Computed values

r2SCAN meta-GGA gives Co substituting for Al at the Σ7 (321)[-111] symmetric tilt grain boundary in CsCl-type RuAl (one solute atom per 1.00 nm²) (remark: not checked against measurements; the host has moments that may be an artifact) a Δ(2γ_int) per solute atom in the Rice-Wang model, solute in the as-cleaved position (negative = embrittling) of 0.17 eV, a change in work of separation per unit area (solute left in its as-cleaved position) of 0.03 J/m^2 and a surface segregation energy from a substitutional site in bulk RuAl, solute left at its as-cleaved site (negative if bound) of -0.05 eV.